DFT results

[r2SCAN] NbMoC [P3m1]: enthalpy of formation = -0.36 eV per atom
[r2SCAN] MoFeSn [F-43m]: enthalpy of formation = 0.23 eV per atom
[r2SCAN+U] Sc7IrMo8O32 [P1]: enthalpy of formation = -2.63 eV per atom
[r2SCAN] Ge23WN32 [R-3m]: enthalpy of formation = -0.03 eV per atom
[r2SCAN] Pt3GaGe5 [P3m1]: enthalpy of formation = -0.36 eV per atom
[r2SCAN] B8SbAs7 [F-43m]: enthalpy of formation = -0.02 eV per atom
[r2SCAN] ordered Hg0.75Zn0.25Te0.25S0.75 [R3m]: enthalpy of formation = -0.34 eV per atom
[r2SCAN] LiPd2Al4 [R-3m]: enthalpy of formation = -0.67 eV per atom